At the r2SCAN level, NSn2Sr6 (space group Fm-3m) shows a gap slope with pressure of 30.2 meV/GPa, a calculated gap slope with log volume of -0.94 eV, a calculated least direct gap slope with log volume of -0.94 eV, a log moment slope with log volume of 0.16 and a hydrostatic bulk modulus of 31.1 GPa. According to r2SCAN+U, CKO5Pu (space group P6_3/mmc) has an energy above hull of 0.0 meV/atom and a density of 5.58 g/cm³. At the r2SCAN level, Bi5Ge2O12 (space group C2/m) shows a mean Bader basin volume (Bi) of 17.6 Å³, a mean Bader basin volume (Ge) of 6.4 Å³ and a mean Bader basin volume (O) of 13.6 Å³. At the r2SCAN level, MgGa2 (space group P6/mmm) shows a reflectance (450 nm) of 83 %, a reflectance (550 nm) of 88 %, a reflectance (633 nm) of 89 % and a reflectance (650 nm) of 88 %. At the r2SCAN level, Ir4La2NiP3 (space group P-4m2) shows a states at the Fermi level per eV per atom of its element (La 5d) of 0.29, a states at the Fermi level per eV per atom of its element (La 4f) of 0.059, a states at the Fermi level per eV per atom of its element (Ni 3d) of 0.96, a states at the Fermi level per eV per atom of its element (Ir 5d) of 0.31 and a states at the Fermi level per eV per atom of its element (P 3p) of 0.13. According to r2SCAN, ordered SrPd2Sn0.5Si1.5 (space group P-4m2) has an electrons per atom (filled shells, Pd 4d) of 9.3, a band centre from the Fermi level (filled shells, Pd 4d) of -3.69 eV, an electrons per atom (filled shells, Sn 5s) of 1.5, a band centre from the Fermi level (filled shells, Sn 5s) of -7.62 eV, an electrons per atom (filled shells, Sn 5p) of 2.8 and a band centre from the Fermi level (filled shells, Sn 5p) of -3.19 eV. According to r2SCAN, Co16Ge7Nb6 (space group Fm-3m) has a states at the Fermi level per eV per atom of its element (Nb 4d) of 0.52, a states at the Fermi level per eV per atom of its element (Co 3d) of 0.48, a states at the Fermi level per eV per atom of its element (Ge 4s) of 0.011 and a states at the Fermi level per eV per atom of its element (Ge 4p) of 0.13. At the HSE06 level, silver phosphate (space group R3c) shows a calculated band gap of 2.0 eV. According to r2SCAN, Cr5Se4Te4 (space group C2/m) has a magnetisation of 0.56 T and a spin polarisation at Fermi level of 57 %. According to r2SCAN+U, Mn2O6Pt (space group P321) has a gap slope with pressure of 25.0 meV/GPa, a calculated gap slope with log volume of -5.53 eV, a calculated least direct gap slope with log volume of -5.41 eV, a log moment slope with log volume of 0.83 and a hydrostatic bulk modulus of 222 GPa. At the r2SCAN+rVV10 level, C7H5F2NO (space group P2_1) shows a formation energy of -0.4 eV per atom. At the r2SCAN level, B4RuSc (space group Pbam) shows a mean interband ε2 from 800 to 2500 nm of 25.